{"formula": "Ca3MgHg4", "sg": "Im-3m", "xc": "r2SCAN meta-GGA", "magnetic moment per atom [μB/atom]": 0.00}
{"formula": "Cu3GaSe4", "sg": "P-4m2", "xc": "DFT (PBEsol)", "magnetic moment per atom [μB/atom]": 0.00}
{"formula": "RuP2S2", "sg": "Cmce", "xc": "r2SCAN meta-GGA", "magnetic moment per atom [μB/atom]": 0.00}
{"formula": "SrCuSn2", "sg": "Cmcm", "xc": "r2SCAN meta-GGA", "magnetic moment per atom [μB/atom]": 0.00}
{"formula": "K2PbF6", "sg": "P31c", "xc": "r2SCAN meta-GGA", "magnetic moment per atom [μB/atom]": 0.00}
{"formula": "RbInSi2S6", "sg": "P1", "xc": "r2SCAN+rVV10", "magnetic moment per atom [μB/atom]": 0.00}
{"formula": "Li2AgAl", "sg": "Fm-3m", "xc": "r2SCAN meta-GGA", "magnetic moment per atom [μB/atom]": 0.00}
{"formula": "CsGaSbBr7", "sg": "Cm", "xc": "r2SCAN+rVV10", "magnetic moment per atom [μB/atom]": 0.00}